DFT results

- monoclinic thallium gallium diselenide (space group C2/c, monoclinic): DD-r2SCANH with spin-orbit coupling excess of the least direct gap over the band gap by DD-r2SCANH 0.19 eV
- NaNbO3 (space group C2/c): DD-r2SCANH with spin-orbit coupling excess of the least direct gap over the band gap by DD-r2SCANH 0.02 eV
- berlinite (aluminum phosphate) (space group P3_121, trigonal): DD-r2SCANH excess of the least direct gap over the band gap by DD-r2SCANH 0.09 eV